Compound & System & Method & Hirshfeld charge per GeH$_2$ group [e] \\
\hline
gaseous Ge2H4 & name: digermene & ωB97X-D3(BJ) & 0.00 \\